Simulation summary

Sr2Au3Sn in R-3m, rhombohedral | rev-vdW-DF2 | electronic density of states near the Fermi level (within about 0.2 eV) 0.424 states/eV per atom
Ca3SSe2 in Immm | r2SCAN meta-GGA (remark: without LO-TO splitting) | highest-frequency Γ mode without LO–TO splitting 229 cm⁻¹
LiY2RuO6 in P21/c | HISS (remark: not the ground state) | theoretical energy gap 3.28 eV
VSTe in P3m1 | r2SCAN+rVV10 (remark: without LO-TO splitting) | highest-frequency Γ mode without LO–TO splitting 325 cm⁻¹
Ag2GaBO4 in I-4, tetragonal, -0.75% biaxial strain parallel to (001) | MACE-MPA-0+D3(BJ) (machine-learned potential) | lowest zone-center optical phonon frequency (negative if imaginary) 64.32 cm⁻¹
Ir2Ag5 in C2/m | HISS | theoretical energy gap 0.00 eV
Y2RuSi in Amm2 | HSE06 hybrid DFT (remark: without LO-TO splitting) | highest-frequency Γ mode without LO–TO splitting 337 cm⁻¹
half-Heusler MgCuSb | HSE06 hybrid DFT (remark: without LO-TO splitting) | highest-frequency Γ mode without LO–TO splitting 206 cm⁻¹
CaNbO3 in Imma, orthorhombic | MACE-MPA-0 (machine-learned potential) | B_0 182 GPa
CsH2As in C2, monoclinic | r2SCAN meta-GGA | static dielectric constant κ 9.0
LiNbO3-type MgTiO3 in R3c | mTASK | theoretical energy gap 4.54 eV; vs experiment: MgTiO3 (geikielite, R-3): band gap = 3.7 eV
Be2SiCN4 in I2_12_12_1, orthorhombic | r2SCAN meta-GGA | density ρ 3.170 g/cm^3 | mean nearest-neighbour distance 1.579 Å | unit-cell parameter a 5.458 Å | lattice parameter b 6.504 Å | lattice constant c 6.736 Å | C–neighbour distance averaged over the 2 closest atoms 1.511 Å
V5Ni in Cmmm | HISS | theoretical energy gap 0.00 eV
Zr2N in R-3m, rhombohedral | HSE06 hybrid DFT | lowest zone-center optical phonon frequency (negative if imaginary) 162.8 cm⁻¹
Au2ZnSiSe4 in I-4 | r2SCAN meta-GGA | lowest zone-center optical phonon frequency (negative if imaginary) -26.83 cm⁻¹
Pb2SnSeS2 in C2/c, monoclinic | MACE-MPA-0 (machine-learned potential) (remark: without LO-TO splitting) | highest-frequency Γ mode without LO–TO splitting 202 cm⁻¹